Calculated properties

With GGA-PBEsol, we obtain for Zn$_{2}$SiO$_{4}$ phase II a lowest optical phonon at the zone centre (negative if imaginary) of 101.9 cm⁻¹, a mean electronic relative permittivity of 3.471, a long-wavelength refractive index (mean over directions) of 1.863 and a birefringence (extraordinary less ordinary index) of -0.023. Experiment gives Zn2SiO4 (phase not stated) a size of the birefringence of 0.009 (at 589 nm, biaxial form). Experiment gives Zn2SiO4 (willemite) a refractive index of 1.691 (natural mineral).
Calculations on TaV7 [I4/mmm] with PET-MAD-S 1.6 (machine-learned potential) yield a lowest optical phonon at the zone centre (negative if imaginary) of 119.6 cm⁻¹.
With GGA-PBEsol, we obtain for tetragonal BeRuSi [I4mm] a lowest optical phonon at the zone centre (negative if imaginary) of 289.6 cm⁻¹.
With SevenNet-l3i5 (machine-learned potential), we obtain for tetragonal Nb$_{5}$W$_{4}$Cr [P4/mmm] a lowest optical phonon at the zone centre (negative if imaginary) of 38.09 cm⁻¹.
Calculations on rhombohedral Ta$_{3}$Ru$_{2}$ [R$\bar{3}$m] with MACE-MPA-0 (machine-learned potential) yield a lowest optical phonon at the zone centre (negative if imaginary) of 36.03 cm⁻¹.
With GGA-PBEsol, we obtain for epsilon-FeSi [P2$_{1}$3] (at 4 gigapascals) a lowest optical phonon at the zone centre (negative if imaginary) of 216.4 cm⁻¹.
Calculations on orthorhombic Ga$_{6}$P$_{4}$SbAs [C222] with GFN1-xTB (tight binding) yield a lowest optical phonon at the zone centre (negative if imaginary) of 57.66 cm⁻¹.
Calculations on trigonal La$_{2}$STeH$_{2}$ [P$\bar{3}$m1] with PET-MAD-S 1.6+D3(BJ) (machine-learned potential) yield a lowest optical phonon at the zone centre (negative if imaginary) of 88.72 cm⁻¹.
Calculations on tetragonal CHN (at 1 gigapascals) with vdW-DF-cx yield a lowest optical phonon at the zone centre (negative if imaginary) of 260.0 cm⁻¹.
Calculations on orthorhombic CsHgZnSe$_{2}$ [Cmme] with GGA-PBEsol yield a lowest optical phonon at the zone centre (negative if imaginary) of -109.0 cm⁻¹.
Calculations on monoclinic Mo$_{2}$RhNi$_{8}$ [C2/m] with GGA-PBEsol yield a lowest optical phonon at the zone centre (negative if imaginary) of 134.9 cm⁻¹.
With PET-MAD-S 1.6 (machine-learned potential), we obtain for tetragonal Y$_{4}$Au$_{3}$Sb [I4/mmm] a lowest optical phonon at the zone centre (negative if imaginary) of 28.19 cm⁻¹.
Calculations on α-ThSi2-type LaSi2 [I41/amd] with GGA-PBEsol yield a lowest optical phonon at the zone centre (negative if imaginary) of 112.5 cm⁻¹.
With PET-OMAD-S (machine-learned potential), we obtain for Al2Ga6P2Sb5As [Cm] a lowest optical phonon at the zone centre (negative if imaginary) of 41.81 cm⁻¹.
Calculations on tetragonal Co$_{2}$MnPd [P4/nmm] with PET-OMat-S (machine-learned potential) yield a lowest optical phonon at the zone centre (negative if imaginary) of 88.10 cm⁻¹.
With GGA-PBEsol, we obtain for an isolated sheet of SnSe (under an in-plane biaxial strain of +3%) a lowest optical phonon at the zone centre (negative if imaginary) of 40.43 cm⁻¹.